Computed values

## SrZnGa2 (space group Cmcm)
PBEsol results
remark: without LO-TO splitting
top optical phonon: 201 cm⁻¹

## monoclinic scandium zirconium oxide (Sc2Zr2O7) (space group C2/m, No. 12)
rigid-ion Morse (force field) results
remark: without LO-TO splitting
top optical phonon: 1133 cm⁻¹

## Ir5Pt (space group Cmmm)
MACE-MPA-0 (machine-learned potential) results
remark: without LO-TO splitting
top optical phonon: 173 cm⁻¹

## tetragonal intermetallic Cu8Al (space group I4/mmm, No. 139)
PET-OMat-S (machine-learned potential) results
remark: without LO-TO splitting
top optical phonon: 284 cm⁻¹

## trigonal calcium iridium oxide (CaIr2O6) (space group P-31m, No. 162)
PBEsol results
remark: doubtful; without LO-TO splitting
top optical phonon: 635 cm⁻¹

## rhombohedral intermetallic Ca2Mg4Zn (space group R-3m, No. 166)
PET-MAD-S 1.6 (machine-learned potential) results
remark: without LO-TO splitting
top optical phonon: 254 cm⁻¹

## rhombohedral rubidium palladium fluoride (RbPdF6) (space group R-3m, No. 166)
PBEsol results
remark: without LO-TO splitting
top optical phonon: 623 cm⁻¹

## ZrNbNO3 (space group P21)
MACE-MPA-0 (machine-learned potential) results
remark: without LO-TO splitting
top optical phonon: 710 cm⁻¹

## tetragonal Sc5As4Se (space group I4/m, No. 87)
PET-OMat-S (machine-learned potential) results
remark: without LO-TO splitting
top optical phonon: 239 cm⁻¹

## TaFeGe (space group P-62m)
PBEsol results
remark: without LO-TO splitting
top optical phonon: 316 cm⁻¹

## TiAl8 (space group I4/mmm)
SevenNet-l3i5 (machine-learned potential) results
remark: without LO-TO splitting
top optical phonon: 283 cm⁻¹

## orthorhombic intermetallic VIr5 (space group Cmmm, No. 65)
MACE-MPA-0 (machine-learned potential) results
remark: without LO-TO splitting
top optical phonon: 208 cm⁻¹